Calculated properties

When a (001) slab of indium gallium aluminum selenide (In2GaAlSe6) (space group C2/c) (7.9 Å thin film) is calculated with LDA, the EA is 4.49 eV. We ran PBEsol on the AuCoS$_2$(11$\bar{2}$0) surface (space group No. 166) (10.0 Å film) and found that its EA is 5.34 eV. We ran SCAN on the Al$_2$SSe$_2$(100) surface (space group No. 44) (11.4 Å film) and found that its EA is 3.72 eV. When a (110) film of CdS$_2$Zn (about 10 Å thick ({21-30} on the underlying hexagonal axes)) is calculated with AM05, the EA is 3.79 eV. When the (010) surface of NaSO2Br (space group P21/m) (11.0 Å film) is calculated with PBEsol, the EA is 4.66 eV. When the PSbSnSr$_2$(010) surface (space group No. 11) (17.6 Å film) is calculated with optB88-vdW, the EA is 3.57 eV. We ran PBEsol on the barium trisulfide(100) surface (space group No. 41) (6.8 Å film) and found that its EA is 3.36 eV. When the (110) surface of RbKBrI (space group P4/mmm) (10.4 Å film) is calculated with r2SCAN, the EA is 1.24 eV. We ran HISS+SOC on the CsMo$_3$S$_3$(0001) surface (space group No. 176) (4.4 Å film) and found that its EA is 3.62 eV. We ran r2SCAN on a sheet of W2S2SeTe (space group Cm) (1 layer) (remark: doubtful) and found that its EA is 3.95 eV. When the Ga$_5$NP$_4$(100) surface (space group No. 44) (7.4 Å film) is calculated with HSE06@PBE, the EA is 3.71 eV. When the AgCl$_6$Fr$_2$Sc(110) surface (space group No. 225) (11.0 Å film) is calculated with r2SCAN, the EA is 3.35 eV. When the rubidium iodate(110) surface (space group No. 31) (10.9 Å film) is calculated with HSE06, the EA is 1.85 eV. We ran r2SCAN on a sheet of MgO$_6$Sn$_4$Zn (space group No. 8) (1 layer) (remark: doubtful) and found that its EA is 2.60 eV. We ran PBEsol on the Ba$_2$S$_3$Sr(001) surface (space group No. 71) (13.2 Å film) and found that its EA is 1.83 eV. When the (110) surface of Mg2NF (space group I41/amd) (8.9 Å film) is calculated with PBEsol, the EA is 3.34 eV. We ran HSEsol on the Cd$_2$HgS$_2$Se(010) surface (space group No. 44) (4.2 Å film) and found that its EA is 3.70 eV. When the FLuO$_3$Se(010) surface (space group No. 11) (3.4 Å film) is calculated with r2SCAN, the EA is 2.33 eV. When the ClKORb$_2$(110) surface (space group No. 63) (7.9 Å film) is calculated with HSE06, the EA is 0.78 eV. We ran r²SCAN+SOC on the LuO$_2$(010) surface (space group No. 12) (5.3 Å film) and found that its EA is 1.49 eV. We ran LDA on a sheet of Ga$_5$InSe$_3$Te$_3$ (space group No. 8) (2 layers) (remark: doubtful) and found that its EA is 3.80 eV. We ran PBEsol on TlCdAsBr6 (11-20) (space group P312, #149) (13.9 Å thin film) and found that its EA is 3.90 eV. We ran N12 on a sheet of MoS$_3$SeW (remark: doubtful) and found that its EA is 3.95 eV. When the Cu$_2$HfS$_3$(100) surface (space group No. 11) (18.1 Å film) is calculated with HSE06, the EA is 4.06 eV.